Computed values

MgZnF4 [Cmmm] / G0W0@r2SCAN / min. Eg^dir (G0W0, r2SCAN start) 9.93 eV / G₀W₀/r²SCAN gap difference Eg(direct) − Eg(fundamental) 0.04 eV